Simulation summary

tetragonal Cd$_3$Dy (space group I4/mmm, no. 139), -2.4% [110] uniaxial strain; SevenNet-l3i5 (machine-learned potential) (remark: doubtful); E$_{strained}$ − E$_{unstrained}$ 0.539 meV per atom; uniaxial stress (tension positive) -0.333 GPa
CoNiCu3 (space group Cm), +3.6% shear strain between [001] and [010]; MACE-MPA-0 (machine-learned potential); E$_{strained}$ − E$_{unstrained}$ 4.428 meV per atom; shear stress component 3.384 GPa